First-principles data

monoclinic C14H9N2Cl (P2_1, No. 4) by G0W0@r²SCAN, before the exciton → calculated band gap by G0W0, before the exciton 4.41 eV